Simulation summary

With r²SCAN, we obtain for intermetallic Zr2Rh5Sn (Pbam) a cell volume per atom of 16.0 Å3/atom.